First-principles data

When a neutral Cd vacancy in CdAl4 [R-3m] (35-atom cell) is calculated with optB88-vdW, the DOS near E<sub>F</sub> (about ±0.4 eV) is 0.371 states/eV per atom.

We ran GGA-PBE on Ta<sub>2</sub>CN [P3m1, No. 156] (ε<sub>biaxial</sub> = -3%, strain plane (0001)) and found that its DOS near E<sub>F</sub> (about ±0.4 eV) is 0.521 states/eV per atom.

When ZrPtS2Se2 [P-3m1] is calculated with PBE+D3(BJ), the DOS near E<sub>F</sub> (about ±0.4 eV) is 0.150 states/eV per atom.

When GeSi4C4Sn [Cm] is calculated with GGA-PBE, the DOS near E<sub>F</sub> (about ±0.4 eV) is 0.104 states/eV per atom.

When neutral calcium on the palladium site (Ca<sub>Pd</sub>) (next to 6 Ca and 3 Pb) in CaPdPb [P-62m, No. 189] (simulation box of 27 atoms) is calculated with SCAN, the DOS near E<sub>F</sub> (about ±0.4 eV) is 0.424 states/eV per atom.

When Mg<sub>2</sub>Pt<sub>2</sub>TiMnO<sub>8</sub> [C2/m, No. 12] is calculated with GGA-PBEsol, the DOS near E<sub>F</sub> (about ±0.4 eV) is 0.190 states/eV per atom, the spin polarization near the Fermi level is 7.46 % and the highest spin moment of any atom is 3.455 μ_B.

We ran rev-vdW-DF2 on chlorine incorporated on the selenium sublattice (Cl<sub>Se</sub>) in tantalum(IV) selenide [P6<sub>3</sub>/mmc, No. 194] (1 out of 16) and found that its DOS near E<sub>F</sub> (about ±0.4 eV) is 0.571 states/eV per atom.

We ran GGA-PBEsol on tantalum incorporated on the titanium sublattice (Ta<sub>Ti</sub>) in rock salt titanium(IV) carbide (1 out of 16) and found that its DOS near E<sub>F</sub> (about ±0.4 eV) is 0.174 states/eV per atom.

When ZrTiV<sub>2</sub>Co<sub>4</sub>Si<sub>4</sub> [Pm, No. 6] is calculated with GGA-PBE, the DOS near E<sub>F</sub> (about ±0.4 eV) is 0.818 states/eV per atom and the mixing enthalpy with respect to Pmn21 TiVCo<sub>2</sub>Si<sub>2</sub> and Pmn21 ZrVCo<sub>2</sub>Si<sub>2</sub> is 2.899 meV per atom.

When ScGa2 [Fd-3m] is calculated with GGA-PBEsol, the DOS near E<sub>F</sub> (about ±0.4 eV) is 0.459 states/eV per atom.

When NaCl-type lanthanum monophosphide is calculated with AM05, the DOS near E<sub>F</sub> (about ±0.4 eV) is 0.162 states/eV per atom.

When Ni<sub>6</sub>Al<sub>5</sub>In<sub>4</sub> [R3, No. 146] is calculated with GGA-PBEsol, the DOS near E<sub>F</sub> (about ±0.4 eV) is 0.316 states/eV per atom.

When In substituting for Pt in C15 CaPt2 [Fd-3m] (1 in 16) is calculated with r²SCAN, the DOS near E<sub>F</sub> (about ±0.4 eV) is 0.508 states/eV per atom.

When Pd<sub>3</sub>Ni<sub>3</sub>GeSi<sub>2</sub> [P-6, No. 174] is calculated with GGA-PBE, the DOS near E<sub>F</sub> (about ±0.4 eV) is 0.254 states/eV per atom.

We ran r²SCAN on a neutral vacant copper site (Va<sub>Cu</sub>) (next to 8 Al, 5 Cu and 1 Ir) in IrCu<sub>5</sub>Al<sub>6</sub> [Pmmm, No. 47] (simulation box of 24 atoms) and found that its DOS near E<sub>F</sub> (about ±0.4 eV) is 0.231 states/eV per atom.

We ran GGA-PBEsol on MgNi<sub>2</sub>O<sub>4</sub> [I4<sub>1</sub>/a, No. 88] and found that its DOS near E<sub>F</sub> (about ±0.4 eV) is 0.359 states/eV per atom, its spin polarization near the Fermi level is 75.73 % and its highest spin moment of any atom is 0.722 μ_B.